- intermediate in the aqueous cleavage of the Ge-Ge bond of GeH(GeH3)2-GeH3 (a cluster model of germanium) by OH⁻ with N(CH3)4⁺, 3 further explicit waters, etchant at 1 mol/L, its parts already together, direct path with no adduct; at this point: with the bond broken and a new group on the center: ωB97M-V/SMD//B3LYP-D4 IAO charge on the central Ge atom 0.54 e, leaving Ge atom charge (IAO) -0.40 e, Wiberg bond index (WBI) for the new Ge-O bond 0.72
- second transition state in the aqueous cleavage of the Ge-Ge bond of GeH2(GeH3)-GeH3 (a cluster model of germanium) by water, 4 further explicit waters, in pure water, direct path with no adduct; at this point: H transfer: ωB97M-V/SMD//B3LYP-D4 IAO charge on the central Ge atom 0.69 e, leaving Ge atom charge (IAO) -0.20 e
- third transition state in the aqueous cleavage of the Ge-Ge bond of Ge(GeH3)(OH)F-GeH3 (a cluster model of germanium) by F⁻, 3 further explicit waters, etchant at 1 mol/L, associative path; at this point: H transfer: ωB97M-V/SMD//B3LYP-D4 IAO charge on the central Ge atom 1.42 e, leaving Ge atom charge (IAO) -0.12 e